DFT results

1. cubic Cd6NiO8 (space group Fm-3m): r2SCAN+U energy spacing of the two uppermost valence bands 0.00 eV
2. tetragonal RbK4I5 (space group I4/mmm): r2SCAN+rVV10 cell volume per atom 44.2 A^3/atom
3. tetragonal Sc5IrCu4 (space group P4/mmm): DFT-r2SCAN cell volume per atom 16.9 A^3/atom
4. Ti2Ru3Sb2 (space group R3m): DFT-HSE06 calculated energy gap 1.10 eV
5. orthorhombic (H3O)NO3·2H2O (space group P212121): r2SCAN+rVV10 shifted to the HSE06 gap long-wavelength refractive index 1.54, electronic dielectric constant 2.36, optical constant n at 589 nm 1.55, Δn(λ → ∞) 0.162, double refraction for 589 nm light 0.172, V-number 53
6. orthorhombic BaSnOS (space group Pbcm): r2SCAN+rVV10 shortest Sn–O bond length 2.09 Å, shortest Sn–S bond length 2.55 Å, shortest Ba–O bond length 2.65 Å
7. trigonal PbNiCr2O8 (space group P-3m1): r2SCAN+U Curie transition temperature 9.7 K, mean-field transition temperature TMF 20 K, asymptotic Curie temperature 20 K, magnon bandwidth W 7.8 meV
8. monoclinic PtAuGe3 (space group C2/m): DFT-r2SCAN unscreened Drude plasma energy 4.64 eV, minimum principal-axis bare plasma energy ħω_p,min 3.54 eV, lowest plasmon energy 16.96 eV, plasmonic quality factor −ε1/ε2 at 633 nm 0.15, solar absorptance of an opaque sample 35 %, visible transmittance T_vis at a film thickness of 10 nm 18 %